First-principles data

Mo$_{0.58}$Ti$_{0.16}$Nb$_{0.12}$P$_{0.14}$ amorphous alloy by r²SCAN (remark: a learned potential made the glass) -> density (d) 8.250 g cm⁻³, CN_avg 12.6, bond length (mean) 2.858 angstrom, E$_{form}$ -0.110 eV per atom
a-HfSiO$_x$N$_y$ (Hf:Si = 74:26, O:N = 85:15) by r2SCAN+rVV10 (remark: a learned potential made the glass) -> density (d) 7.884 g cm⁻³, E-modulus 143 GPa, mean number of nearest neighbours around a cation 5.67, bond length (mean) 2.035 angstrom, E$_{form}$ -3.19 eV per atom
Fe$_{0.67}$Zr$_{0.07}$Ta$_{0.06}$Si$_{0.2}$ amorphous alloy by r²SCAN (remark: a learned potential made the glass) -> density (d) 7.714 g cm⁻³, CN_avg 12.4, bond length (mean) 2.638 angstrom, E$_{form}$ -0.101 eV per atom
a-La$_{0.5}$Al$_{0.37}$Ga$_{0.13}$O$_{1.5}$ by r2SCAN with HSE06's shift (remark: a learned potential made the glass) -> theoretical Tauc gap energy E$_T$ 5.49 eV, refractive index (633 nm) 1.896
a-Y$_{0.73}$Hf$_{0.14}$Ta$_{0.13}$O$_{1.7}$ by r²SCAN (remark: a learned potential made the glass) -> static dielectric constant 18.9
a-Hf$_{0.92}$Y$_{0.08}$O$_{1.96}$ by r²SCAN (remark: a learned potential made the glass) -> static dielectric constant 20.9
a-Hf$_{0.62}$Ta$_{0.38}$O$_{2.19}$ by r2SCAN with HSE06's shift (remark: a learned potential made the glass) -> theoretical Tauc gap energy E$_T$ 4.84 eV, refractive index (633 nm) 2.119
a-Si$_{0.05}$Se$_{0.95}$ by r2SCAN with HSE06's shift (remark: a learned potential made the glass) -> refractive index (1550 nm) 2.550
a-SiAlMgBO$_x$N$_y$ (Si:Al:Mg:B = 35:26:23:16, O:N = 53:47) by r²SCAN (remark: a learned potential made the glass) -> static dielectric constant 8.14
a-Sn$_{0.57}$Si$_{0.3}$Ga$_{0.08}$Zn$_{0.05}$O$_{1.91}$ by r2SCAN+rVV10 (remark: a learned potential made the glass) -> density (d) 5.011 g cm⁻³, E-modulus 90.6 GPa, mean number of nearest neighbours around a cation 4.97, bond length (mean) 1.933 angstrom, E$_{form}$ -2.08 eV per atom
a-Ge$_{0.17}$Sb$_{0.26}$Se$_{0.57}$ by r2SCAN with HSE06's shift (remark: a learned potential made the glass) -> refractive index (1550 nm) 3.247
a-Sn$_{0.7}$Zr$_{0.3}$O$_2$ by r2SCAN+rVV10 (remark: a learned potential made the glass) -> density (d) 6.179 g cm⁻³, E-modulus 131 GPa, mean number of nearest neighbours around a cation 6.07, bond length (mean) 2.096 angstrom, E$_{form}$ -2.30 eV per atom